Relaxed structures from a DFT study of SiH2 adsorbed on Ni-terminated δ-Ni2Si(100) (axes b < a < c) precovered with 2.9 PF3 per nm²

They can include metastable forms and reference structures, such as a clean host or a free molecule. Learned potentials proposed many of the starting structures, and made any amorphous part.

A slab (F9H2Ni48P3Si25), relaxed in rev-vdW-DF2 with the first 32 atoms held:
87
Lattice="10.2355 0 0 -0.551 10.2207 0 0 0 22.5" pbc="T T F"
Ni 0.311 1.679 6
Ni 7.85 4.234 6
Ni 5.154 6.789 6
Ni 2.457 9.344 6
Ni 4.737 0.949 6.646
Ni 2.041 3.504 6.646
Ni 9.58 6.059 6.646
Ni 6.883 8.614 6.646
Si 9.008 0.055 6.872
Si 6.311 2.61 6.872
Si 3.615 5.165 6.872
Si 0.918 7.72 6.872
Si 2.542 1.332 7.232
Si -0.155 3.887 7.232
Si 7.384 6.443 7.232
Si 4.687 8.998 7.232
Ni 8.507 2.226 7.459
Ni 5.81 4.782 7.459
Ni 3.114 7.337 7.459
Ni 0.417 9.892 7.459
Ni 6.777 0.401 8.104
Ni 4.081 2.956 8.104
Ni 1.384 5.511 8.104
Ni 8.923 8.067 8.104
Ni 0.762 2.154 8.508
Ni 8.3 4.709 8.508
Ni 5.604 7.264 8.508
Ni 2.907 9.819 8.508
Ni 9.268 0.329 9.154
Ni 6.571 2.884 9.154
Ni 3.874 5.439 9.154
Ni 1.178 7.994 9.154
Si 4.996 1.221 9.32
Si 2.299 3.771 9.288
Si 9.839 6.333 9.316
Si 7.144 8.892 9.338
Si 3.365 7.603 9.714
Si 8.737 2.466 9.788
Si 6.034 5.027 9.782
Si 0.639 10.116 9.804
Ni 2.769 1.567 9.908
Ni 0.103 4.151 9.911
Ni 7.612 6.688 9.921
Ni 4.927 9.25 9.925
Ni 7.177 0.832 10.57
Ni 4.503 3.384 10.555
Ni 1.868 6.06 10.615
Ni 9.312 8.495 10.576
Ni 0.333 1.7 11.045
Ni 7.878 4.27 11.043
Ni 5.11 6.836 11.064
Ni 2.487 9.263 11.086
Ni 4.686 0.923 11.539
Ni 2.011 3.462 11.508
Ni 9.586 6.043 11.535
Ni 6.854 8.585 11.564
Si 3.586 5.143 12.012
Si 6.246 2.543 12.148
Si 2.525 1.281 12.229
Ni 8.479 2.184 12.236
Si 10.003 3.875 12.209
Ni 5.799 4.765 12.24
Si 7.381 6.428 12.238
Si 0.878 7.647 12.171
Si 4.656 8.979 12.234
Ni 0.381 9.863 12.243
Si 8.373 10.185 12.266
Ni 3.112 7.298 12.66
Ni 4.048 2.948 12.939
Ni 1.354 5.351 12.938
Ni 6.718 0.387 12.959
Ni 8.919 8.011 12.972
Si 2.094 3.466 13.935
H 3.675 3.352 14.471
P 3.324 7.431 14.726
H 1.373 2.55 14.877
P 6.524 0.676 15.006
P 9.061 7.788 15.032
F 4.762 7.684 15.336
F 2.548 8.591 15.459
F 7.021 2.042 15.624
F -0.11 6.751 15.581
F 5.081 0.662 15.65
F 2.923 6.252 15.699
F 7.827 7.278 15.87
F 9.474 9.011 15.938
F 6.68 9.931 16.034

A slab (F9H2Ni48P3Si25), relaxed in rev-vdW-DF2 with the first 32 atoms held:
87
Lattice="10.2355 0 0 -0.551 10.2207 0 0 0 22.5" pbc="T T F"
Ni 0.311 1.679 6
Ni 7.85 4.234 6
Ni 5.154 6.789 6
Ni 2.457 9.344 6
Ni 4.737 0.949 6.646
Ni 2.041 3.504 6.646
Ni 9.58 6.059 6.646
Ni 6.883 8.614 6.646
Si 9.008 0.055 6.872
Si 6.311 2.61 6.872
Si 3.615 5.165 6.872
Si 0.918 7.72 6.872
Si 2.542 1.332 7.232
Si -0.155 3.887 7.232
Si 7.384 6.443 7.232
Si 4.687 8.998 7.232
Ni 8.507 2.226 7.459
Ni 5.81 4.782 7.459
Ni 3.114 7.337 7.459
Ni 0.417 9.892 7.459
Ni 6.777 0.401 8.104
Ni 4.081 2.956 8.104
Ni 1.384 5.511 8.104
Ni 8.923 8.067 8.104
Ni 0.762 2.154 8.508
Ni 8.3 4.709 8.508
Ni 5.604 7.264 8.508
Ni 2.907 9.819 8.508
Ni 9.268 0.329 9.154
Ni 6.571 2.884 9.154
Ni 3.874 5.439 9.154
Ni 1.178 7.994 9.154
Si 4.997 1.22 9.329
Si 2.3 3.771 9.291
Si 9.839 6.332 9.312
Si 7.142 8.891 9.332
Si 3.364 7.603 9.718
Si 8.737 2.468 9.787
Si 6.033 5.027 9.784
Si 0.64 10.119 9.8
Ni 2.772 1.567 9.912
Ni 0.104 4.15 9.911
Ni 7.613 6.688 9.918
Ni 4.926 9.249 9.928
Ni 7.179 0.834 10.569
Ni 4.503 3.384 10.558
Ni 1.867 6.057 10.614
Ni 9.315 8.494 10.572
Ni 0.332 1.702 11.045
Ni 7.878 4.27 11.043
Ni 5.106 6.837 11.069
Ni 2.49 9.278 11.072
Ni 2.013 3.461 11.512
Ni 9.586 6.04 11.53
Ni 4.697 0.919 11.554
Ni 6.855 8.584 11.556
Si 3.584 5.146 12.025
Si 2.531 1.282 12.234
Ni 8.482 2.188 12.238
Si 6.247 2.542 12.152
Si 10.007 3.876 12.21
Ni 5.798 4.763 12.24
Si 7.377 6.427 12.231
Si 0.869 7.648 12.166
Si 4.667 8.982 12.247
Ni 0.387 9.863 12.24
Si 8.383 10.187 12.228
Ni 3.098 7.314 12.638
Ni 4.047 2.945 12.943
Ni 1.355 5.355 12.939
Ni 6.742 0.389 12.969
Ni 8.914 8.01 12.963
Si 2.095 3.479 13.945
H 3.672 3.358 14.478
P 3.23 7.524 14.702
H 1.369 2.552 14.872
P 6.846 0.709 15.023
P 8.954 7.728 15.017
F 2.94 8.946 15.318
F 4.605 7.213 15.405
F 6.376 2.106 15.59
F 9.367 6.303 15.561
F 8.268 0.672 15.716
F 2.305 6.695 15.682
F 7.63 7.901 15.859
F -0.321 8.592 15.922
F 5.527 10.018 16.056

A slab (F9H2Ni48P3Si25), relaxed in rev-vdW-DF2 with the first 32 atoms held:
87
Lattice="10.2355 0 0 -0.551 10.2207 0 0 0 22.5" pbc="T T F"
Ni 0.311 1.679 6
Ni 7.85 4.234 6
Ni 5.154 6.789 6
Ni 2.457 9.344 6
Ni 4.737 0.949 6.646
Ni 2.041 3.504 6.646
Ni 9.58 6.059 6.646
Ni 6.883 8.614 6.646
Si 9.008 0.055 6.872
Si 6.311 2.61 6.872
Si 3.615 5.165 6.872
Si 0.918 7.72 6.872
Si 2.542 1.332 7.232
Si -0.155 3.887 7.232
Si 7.384 6.443 7.232
Si 4.687 8.998 7.232
Ni 8.507 2.226 7.459
Ni 5.81 4.782 7.459
Ni 3.114 7.337 7.459
Ni 0.417 9.892 7.459
Ni 6.777 0.401 8.104
Ni 4.081 2.956 8.104
Ni 1.384 5.511 8.104
Ni 8.923 8.067 8.104
Ni 0.762 2.154 8.508
Ni 8.3 4.709 8.508
Ni 5.604 7.264 8.508
Ni 2.907 9.819 8.508
Ni 9.268 0.329 9.154
Ni 6.571 2.884 9.154
Ni 3.874 5.439 9.154
Ni 1.178 7.994 9.154
Si 7.116 8.867 9.223
Si 4.985 1.224 9.32
Si 2.301 3.779 9.34
Si 9.853 6.319 9.343
Si 8.748 2.498 9.751
Si 6.042 5.011 9.808
Si 3.322 7.581 9.811
Si 0.666 10.138 9.754
Ni 2.787 1.582 9.938
Ni 7.633 6.681 9.879
Ni 4.904 9.242 9.907
Ni 0.088 4.142 9.954
Ni 7.141 0.918 10.53
Ni 4.5 3.382 10.583
Ni 1.791 5.947 10.585
Ni 9.423 8.444 10.592
Ni 0.381 1.736 11.014
Ni 7.918 4.211 11.111
Ni 5.17 6.812 11.067
Ni 2.395 9.393 11.124
Ni 6.854 8.586 11.428
Si 8.99 0.037 11.56
Ni 4.759 0.904 11.558
Ni 2.049 3.499 11.566
Ni 9.562 6.089 11.595
Si 6.305 2.521 12.218
Si 3.575 5.1 12.215
Si 7.356 6.441 12.162
Si 4.689 8.981 12.246
Si 2.536 1.314 12.252
Si -0.146 3.894 12.287
Ni 5.81 4.746 12.262
Ni 3.086 7.329 12.255
Si 0.826 7.716 12.285
Ni 8.578 2.131 12.38
Ni 0.282 9.944 12.431
Ni 6.879 0.307 12.93
Ni 4.093 2.896 12.968
Ni 1.387 5.517 12.985
Ni 8.746 8.205 13.072
Si 8.946 0.266 13.943
H 7.3 0.049 14.436
P 4.2 2.521 15.009
P 1.585 5.652 15.048
P 8.249 7.467 14.951
H 9.505 0.649 15.275
F 8.56 5.965 15.328
F 6.722 7.48 15.351
F 4.653 1.081 15.473
F 3.032 5.548 15.678
F 1.158 6.999 15.761
F 2.895 2.616 15.895
F 5.169 3.358 15.93
F 0.848 4.652 16.018
F 8.809 8.134 16.267

A slab (F9H2Ni48P3Si25), relaxed in rev-vdW-DF2 with the first 32 atoms held:
87
Lattice="10.2355 0 0 -0.551 10.2207 0 0 0 22.5" pbc="T T F"
Ni 0.311 1.679 6
Ni 7.85 4.234 6
Ni 5.154 6.789 6
Ni 2.457 9.344 6
Ni 4.737 0.949 6.646
Ni 2.041 3.504 6.646
Ni 9.58 6.059 6.646
Ni 6.883 8.614 6.646
Si 9.008 0.055 6.872
Si 6.311 2.61 6.872
Si 3.615 5.165 6.872
Si 0.918 7.72 6.872
Si 2.542 1.332 7.232
Si -0.155 3.887 7.232
Si 7.384 6.443 7.232
Si 4.687 8.998 7.232
Ni 8.507 2.226 7.459
Ni 5.81 4.782 7.459
Ni 3.114 7.337 7.459
Ni 0.417 9.892 7.459
Ni 6.777 0.401 8.104
Ni 4.081 2.956 8.104
Ni 1.384 5.511 8.104
Ni 8.923 8.067 8.104
Ni 0.762 2.154 8.508
Ni 8.3 4.709 8.508
Ni 5.604 7.264 8.508
Ni 2.907 9.819 8.508
Ni 9.268 0.329 9.154
Ni 6.571 2.884 9.154
Ni 3.874 5.439 9.154
Ni 1.178 7.994 9.154
Si 5.001 1.235 9.318
Si 2.299 3.781 9.327
Si 9.836 6.329 9.31
Si 7.149 8.884 9.302
Si 8.748 2.476 9.71
Si 6.037 4.997 9.81
Si 3.353 7.589 9.775
Si 0.641 10.142 9.789
Ni 2.769 1.579 9.911
Ni 0.075 4.134 9.915
Ni 7.612 6.673 9.915
Ni 4.954 9.279 9.895
Ni 9.339 8.507 10.516
Ni 4.463 3.39 10.576
Ni 1.798 5.956 10.555
Ni 7.29 0.944 10.723
Ni 0.236 1.698 11.07
Ni 7.859 4.088 11.111
Ni 5.177 6.818 11.051
Ni 2.498 9.392 11.053
Ni 4.738 0.951 11.531
Ni 1.988 3.464 11.544
Ni 9.488 5.986 11.532
Ni 6.883 8.602 11.518
Si 0.864 7.688 12.032
Si 2.523 1.315 12.227
Si -0.197 3.837 12.214
Si 3.534 5.083 12.178
Si 7.298 6.432 12.226
Ni 3.082 7.305 12.247
Si 4.658 8.968 12.159
Ni 0.385 9.874 12.246
Si 8.385 10.195 12.208
Si 6.266 2.52 12.303
Ni 5.772 4.741 12.251
Ni 8.531 2.182 12.749
Ni 1.314 5.483 12.921
Ni 8.909 7.975 12.887
Ni 4.035 2.922 12.968
Ni 6.686 0.277 13.051
Si 9.687 6.203 13.98
H 1.027 5.905 14.456
P 9.095 2.18 14.765
P 3.889 3.033 15.039
H 8.947 5.345 14.963
P 5.667 9.864 14.988
F 0.203 2.879 15.229
F 6 8.363 15.353
F 4.134 9.849 15.383
F 9.37 0.801 15.484
F 3.425 4.387 15.705
F 2.925 2.063 15.824
F 8.138 2.828 15.833
F 5.186 2.799 15.909
F 6.757 0.303 16.315

A slab (F9Ni48P3Si24), relaxed in rev-vdW-DF2 with the first 32 atoms held:
84
Lattice="10.2355 0 0 -0.551 10.2207 0 0 0 22.5" pbc="T T F"
Ni 0.311 1.679 6
Ni 7.85 4.234 6
Ni 5.154 6.789 6
Ni 2.457 9.344 6
Ni 4.737 0.949 6.646
Ni 2.041 3.504 6.646
Ni 9.58 6.059 6.646
Ni 6.883 8.614 6.646
Si 9.008 0.055 6.872
Si 6.311 2.61 6.872
Si 3.615 5.165 6.872
Si 0.918 7.72 6.872
Si 2.542 1.332 7.232
Si -0.155 3.887 7.232
Si 7.384 6.443 7.232
Si 4.687 8.998 7.232
Ni 8.507 2.226 7.459
Ni 5.81 4.782 7.459
Ni 3.114 7.337 7.459
Ni 0.417 9.892 7.459
Ni 6.777 0.401 8.104
Ni 4.081 2.956 8.104
Ni 1.384 5.511 8.104
Ni 8.923 8.067 8.104
Ni 0.762 2.154 8.508
Ni 8.3 4.709 8.508
Ni 5.604 7.264 8.508
Ni 2.907 9.819 8.508
Ni 9.268 0.329 9.154
Ni 6.571 2.884 9.154
Ni 3.874 5.439 9.154
Ni 1.178 7.994 9.154
Si 4.994 1.224 9.33
Si 2.301 3.776 9.334
Si 9.842 6.331 9.312
Si 7.141 8.893 9.331
Si 3.363 7.6 9.723
Si 8.736 2.466 9.793
Si 6.034 5.028 9.788
Si 0.64 10.122 9.799
Ni 2.771 1.571 9.925
Ni 0.097 4.149 9.912
Ni 7.611 6.688 9.914
Ni 4.922 9.248 9.928
Ni 4.498 3.396 10.526
Ni 7.176 0.832 10.569
Ni 1.905 6.033 10.606
Ni 9.312 8.493 10.568
Ni 0.347 1.719 11.037
Ni 7.89 4.268 11.048
Ni 5.088 6.823 11.072
Ni 2.485 9.283 11.068
Ni 9.563 6.033 11.525
Ni 4.689 0.905 11.55
Ni 2.015 3.479 11.561
Ni 6.845 8.577 11.553
Si 0.863 7.652 12.141
Ni 8.483 2.191 12.226
Si 6.237 2.538 12.158
Si -0.18 3.862 12.237
Ni 5.786 4.753 12.217
Si 3.548 5.102 12.195
Si 7.362 6.422 12.227
Si 4.666 8.978 12.249
Ni 0.38 9.868 12.221
Si 8.373 10.184 12.23
Si 2.515 1.304 12.257
Ni 3.097 7.33 12.629
Ni 4.038 2.92 12.867
Ni 1.321 5.449 12.899
Ni 6.735 0.387 12.964
Ni 8.908 8.007 12.954
P 3.19 7.41 14.696
P 6.735 0.667 15.023
P 8.948 7.733 15.008
F 4.553 7.095 15.42
F 2.818 8.755 15.428
F 6.104 2.004 15.588
F 9.378 6.314 15.556
F 2.27 6.447 15.559
F 8.116 0.743 15.787
F 7.622 7.895 15.849
F -0.337 8.611 15.911
F 5.45 9.889 15.998
